The reaction Ga(C2H5)3(g) → Ga(C2H5)2* + C2H5* (dissociative adsorption; Ga(C2H5)2 goes to the P atom and C2H5 to the In atom) at two bonded surface atoms (bare In and bare P) on clean InP(111)A-(2×2) surface (slab model with a 1.80 nm² lateral cell) was studied in r2SCAN+rVV10, where its Ga-P distance at the transition state (a bond that the reaction forms) equals 2.42 Å, its C-In distance at the transition state (a bond that the reaction forms) equals 2.36 Å, its Ga-C distance at the transition state (a bond that the reaction breaks) equals 2.46 Å and its lower bound on the transition state's imaginary frequency equals 55 cm-1.